Simulation summary

With PBE0-D3(BJ) on r2SCAN+rVV10 geometries, we obtain for the reaction Ge-Ge + HF → Ge-F + H-Ge of one molecule with one Ge-Ge bond in a-GeSe (at one 2.5 Å bond picked as typical, with the attacked Ge bonded to 2 Se and 2 Ge, and the leaving Ge to 2 Se and 2 Ge at angles of 92°, 99° and 144° to the bond) (remark: not checked against measurements; a learned potential made the glass) an energy of the molecule beside the bond before it reacts (relative to the free gas and the empty glass) of -0.43 eV.
With r2SCAN+rVV10, we obtain for the reaction Al-O + H2 → Al-H + H-O of one molecule with one Al-O bond in amorphous Zr2Al2O7 (at one 1.81 Å bond picked for a low product, with the attacked Al bonded to 5 O, and the leaving O to 2 Al and 1 Zr at angles of 104° and 136° to the bond) (remark: not checked against measurements; a learned potential made the glass; the search is unsure in glasses with a metal) an energy of the molecule beside the bond before it reacts (relative to the free gas and the empty glass) of 0.94 eV.
With r2SCAN+rVV10, we obtain for the reaction Al-O + NH3 → Al-NH2 + H-O of one molecule with one Al-O bond in a-Al2SiO5 (at one 1.7 Å bond picked for a low transition state, with the attacked Al bonded to 4 O, and the leaving O to 2 Al at an angle of 126° to the bond) (remark: not checked against measurements; a learned potential made the glass; other bonds change too; the search is unsure in glasses with a metal) an energy of the molecule beside the bond before it reacts (relative to the free gas and the empty glass) of -0.92 eV.
Calculations on the reaction Si-O + H2 → Si-H + H-O of one molecule with one Si-O bond in amorphous SiO2 of low density (at one 1.64 Å bond picked for a low product, with the attacked Si bonded to 4 O, and the leaving O to 2 Si at an angle of 134° to the bond) with r2SCAN+rVV10 (remark: not checked against measurements; the glass is a bond-switching model) yield an energy of the molecule beside the bond before it reacts (relative to the free gas and the empty glass) of -0.10 eV.